4H-SiC, point defect Ni_Si, 4H polytype, hexagonal (h) Si site, charge -1, 3 unpaired electrons, no free-carrier scattering, averaged over directions by r2SCAN + T-matrix and Boltzmann transport (remark: this method missed its lab check on dopants that give free carriers; the defect's scattering is probably a little low; leaves out scattering by the defect's spin or reorientation) -> lattice thermal conductivity at 300 K (1e17 defects/cm³) 428 W/(m K), lattice thermal conductivity at 300 K (1e18 defects/cm³) 418 W/(m K), lattice thermal conductivity at 300 K (1e19 defects/cm³) 358 W/(m K), lattice thermal conductivity at 300 K (1e20 defects/cm³) 220 W/(m K), lattice thermal conductivity at 300 K (1e21 defects/cm³) 103 W/(m K)